ZrSiO4 (I41/amd), La on Zr's site / DD-RSH-CAM / nearest-neighbour La–O distance, charge state +1 2.28 Å / lanthanum displacement from the lattice site in the +1 charge state 0.02 Å / nearest-neighbour La–O distance, charge state -1 2.32 Å / lanthanum displacement from the lattice site in the -1 charge state 0.00 Å